Calculations on BaZrPb2O6 (P4mm, #99) with MACE-MPA-0 (machine-learned potential) yield a lowest optical phonon at the zone centre (negative if imaginary) of -88.56 cm⁻¹.

With PET-MAD-S 1.6 (machine-learned potential), we obtain for TiSn3S4Te4 (C2, #5) a lowest optical phonon at the zone centre (negative if imaginary) of 46.16 cm⁻¹.